First-principles data

Calculations on Ni₅Pt₇ (Pmm2) with DFT (r2SCAN) yield a mean Bader charge (Ni) of 0.39 e and a mean Bader charge (Pt) of -0.28 e.

Calculations on TiTa₂AlC₂ (P6₃/mmc) with DFT (r2SCAN) yield a mean Bader charge (Ti) of 1.74 e, a mean Bader charge (Ta) of 1.10 e, a mean Bader charge (Al) of -0.12 e and a mean Bader charge (C) of -1.91 e.

With r²SCAN+rVV10, we obtain for C₁₂H₁₀N₂O₅Pb (Cc) an electron mass (at 4° from [10−1]) of 3.8 m_e, an electron mass (at 23° from the normal to the ab plane) of 16 m_e and an electron mass (along b) of 19 m_e.

Calculations on Sc2CuAu3 (P4mm) with DFT (r2SCAN) yield a mean interband ε2 from 800 to 2500 nm of 11.